Calculated properties

[rev-vdW-DF2] SiH3 adsorbed on Ru(0001) precovered with 11.8 O per nm², 1.02 nm² cell: shortest Si-Ru distance (adsorbate Si, surface Ru) = 2.43 Å, shortest H-Ru distance (adsorbate H, surface Ru) = 1.75 Å, r_max(Si–H), adsorbate-internal bonds = 1.68 Å
[r²SCAN+rVV10] SiCl2/RuAl(110), clean surface, coverage 1.00 per nm², intact (remark: at best metastable, as a reacted form is lower in r2SCAN+rVV10): shortest adsorbate–surface Si–Ru distance = 2.35 Å, largest Δd(Si-Cl) on adsorption = 0.022 Å